(Al_Mg)_2(N_O)_2 in rock-salt MgO, 16-f.u. cell, lowest arrangement found, stress-free, space group Fmmm
functional: r²SCAN+rVV10
remark: not checked against measurements
VBM N fraction: 0.69
VBM O fraction: 0.23
VBM Mg fraction: 0.05
O contribution to the conduction band minimum: 0.45
Mg contribution to the conduction band minimum: 0.38
Al contribution to the conduction band minimum: 0.10